r²SCAN gives ScGaO2 (P21/m, #11) a mean atomic volume of 14.7 Å³ per atom. G0W0 from HSE06 gives Al(N3)3 (Pm-3m, #221) a lowest direct QP gap from one-shot GW starting from HSE06 of 7.23 eV and a minimum direct gap minus fundamental gap (G0W0 on HSE06) of 0.00 eV. r2SCAN+rVV10 predicts that YCrNbO7 (P21/c, #14) has a magnetic moment per atom of 0.00 μB per atom. r2SCAN+U gives NiScRhO5 (P-1, #2) a mean atomic volume of 10.9 Å³ per atom. r2SCAN+U gives La2TbTiO6 (P21/c, #14) (remark: 4f moments left out) a largest local moment of 0.65 μB, a net magnetization of 0.00 T and a ferromagnetic stabilization energy relative to the lowest competing magnetic order of -5 meV per magnetic atom. r2SCAN+rVV10 gives RuIrO3(TeO3) (P21, #4) a mean atomic volume of 12.1 Å³ per atom. r²SCAN predicts that CaZnUO5 (C2/c, #15) has a heat of formation of -2.91 eV/atom. r2SCAN+U predicts that Cu5FeSc2Ga3AlO13 (P3m1, #156) has a compression modulus of 171 GPa. r²SCAN predicts that Co2CuGe3 (Pnma, #62) has a crystallographic density D_x of 8.22 g/cm3, an E_hull (compound itself excluded from the hull) of 49 meV/atom, a crystal binding energy relative to isolated atoms of 4.18 eV/atom and a density of states at the Fermi level of 0.30 per eV per atom. the RPA on a reaction (on r2SCAN's orbitals, with some energies from r2SCAN) predicts that LiPt2Al (P4/mmm, #123) (remark: from its rivals) has a RPA energy released on N2 uptake of 1.62 eV per molecule. r²SCAN gives WGaSi (Pbcm) a magnetic moment per atom of 0.00 μB per atom. r2SCAN+rVV10 gives Fr4SrCdPo4 (I222, #23) a magnetic moment per atom of 0.00 μB per atom.